Simulation summary

Ca₂GaNbO₆ [C2/m, No. 12] | r2SCAN | elastic stiffness constant C11 309 GPa | elastic stiffness constant C12 104 GPa | elastic stiffness constant C13 132 GPa | elastic stiffness constant C22 312 GPa | elastic stiffness constant C23 117 GPa | elastic stiffness constant C33 332 GPa
LaBrCl2 [P21/m] | HSE06 | theoretical minimum direct band gap 5.15 eV | theoretical band gap including spin-orbit coupling 5.04 eV | theoretical lowest direct energy gap with spin–orbit effects 5.04 eV
Sr6Pt(CN2)2N3 [P21212] | HSE06 | theoretical minimum direct band gap 1.11 eV
Sr₂FeSnO₆ [Fm3̄m, No. 225] | r2SCAN+U | imaginary part of the interband dielectric function at 0.5 eV 26 | imaginary part of the interband dielectric function at 0.75 eV 6.5 | imaginary part of the interband dielectric function at 1 eV 6.4 | imaginary part of the interband dielectric function at 1.25 eV 5.2 | imaginary part of the interband dielectric function at 1.5 eV 3.1 | imaginary part of the interband dielectric function at 2 eV 1.1
NbTe₂ [P6₃/mmc, No. 194] | r2SCAN+rVV10 | ρλ figure of merit along the worst transport axis 135 ×10⁻¹⁶ Ω m² | degree of transport spin polarisation -22 %
Zr₂Si [I4/mmm, No. 139] | r2SCAN | colour parameter L* 79 | CIELAB a* (+ red, − green) 0.00 | CIELAB b* 5 | colour coordinate C* (CIELAB) 5
CaZnIn2 [Cmcm] | r2SCAN | electric field gradient (EFG) Vzz at calcium nuclei 0.32 ×10²¹ V/m² | EFG asymmetry parameter η at the Ca site 0.10 | unsigned quadrupole coupling constant (QCC) of Ca 0.319 MHz | position of the highest-frequency peak in the calcium NQR spectrum 0.068 MHz | electric field gradient (EFG) Vzz at zinc nuclei 1.33 ×10²¹ V/m² | EFG asymmetry parameter η at the Zn site 0.40
AgScSnS3 [Pnma] | r2SCAN | electron effective mass mn* (density of states) 1.2 mₑ | effective density of states in the conduction band at room temperature 3.3e+19 cm⁻³ | energy separation between the two lowest conduction bands 0.06 eV | hole eff. mass 1.1 mₑ | hole DOS effective mass 1.0 mₑ | valence band effective density of states Nv at room temperature 2.6e+19 cm⁻³
Na₂AuO₂ [I4/mmm, No. 139] | r2SCAN | N(EF) with SOC 0.48 per eV per atom
rutile-type MgH₂ | r2SCAN | electric field gradient (EFG) Vzz at magnesium nuclei 0.63 ×10²¹ V/m² | EFG asymmetry parameter η at the Mg site 0.99 | unsigned quadrupole coupling constant (QCC) of Mg 3.03 MHz | position of the highest-frequency peak in the magnesium NQR spectrum 0.802 MHz | electric field gradient (EFG) Vzz at hydrogen nuclei -0.54 ×10²¹ V/m² | EFG asymmetry parameter η at the H site 0.59
Ti5BBi3 [P63/mcm] | r2SCAN | real part of the relative permittivity at 633 nm 0.94 | imaginary part of the dielectric function at 633 nm 23
Sr₂PdCmO₆ [P2₁/c, No. 14] | r2SCAN | electric field gradient (EFG) Vzz at strontium nuclei -4.31 ×10²¹ V/m² | EFG asymmetry parameter η at the Sr site 0.49 | unsigned quadrupole coupling constant (QCC) of Sr 31.8 MHz | position of the highest-frequency peak in the strontium NQR spectrum 5.20 MHz
Ag2SbTe2Se [Cmc21] | r2SCAN+rVV10 | elastic stiffness constant C44 10.2 GPa | elastic stiffness constant C55 0.8 GPa | elastic stiffness constant C66 5.5 GPa
CrCo₃Ir₁₂ [P4/mmm, No. 123] | r2SCAN | NN Co–Ir separation 2.64 Å | NN Cr–Ir separation 2.68 Å | closest Ir–Ir contact distance 2.68 Å
BaCa(O₂)₂ [P1̄, No. 2] | r2SCAN + spin-orbit coupling | magnitude of the valence-band spin splitting 0.00 meV | k-linear spin-splitting coefficient of the valence band 0.00 eV Å | conduction-band spin splitting 0.00 meV | CB spin-splitting coefficient α 0.00 eV Å
Sr2Pd4Sn3As [P-4m2] | r2SCAN | NN Pd–As separation 2.65 Å | NN Pd–Sn separation 2.65 Å | NN Sr–Sn separation 3.46 Å